Computed values

r2SCAN molecular dynamics predicts that the recoil ejection of HfCl from the surface of non-crystalline HfO$_2$ bearing 6.7 OH nm⁻², then with Cl in place of OH at 0.8 nm⁻² (1.19 nm² cell, 0 K, one simulation of a 14.72 eV kick along the outward normal to the whole HfCl unit, which is anchored by 6 Hf-O bonds and whose Hf sits 2.19 Å below the top atom) (remark: may be off, as the trajectory didn't conserve energy well; a learned potential made the glass) has a gain in potential energy (at 14.8 fs) of 1.62 eV, a gain in potential energy (at 29.8 fs) of 3.21 eV, a gain in potential energy (at 47.8 fs) of 4.34 eV, a gain in potential energy (at 68.8 fs) of 6.29 eV, a gain in potential energy (at 88.3 fs) of 7.57 eV and a gain in potential energy (at 116.8 fs) of 8.11 eV.
DD-PBE0 on HSE06 geometries gives the Al-Al pair (AlGe–AlGe) in rutile germanium dioxide (P4$_2$/mnm, tetragonal) (charge -1, spin 1/2, about Cs symmetry, nucleus: O with 2 Ge at 1.86 to 1.87 Å and 1 Al at 1.87 Å, 2.65 Å from the atom with the most spin, mean of 2 alike) an isotropic ¹⁷O hyperfine coupling a of -3.14 MHz, an axial ¹⁷O hyperfine coupling b (A∥ = a + 2b) of -4.44 MHz, a quadrupole coupling eQVzz/h of ¹⁷O of 6.34 MHz and a net spin on the atom (in its Voronoi cell) of 0.022 electrons.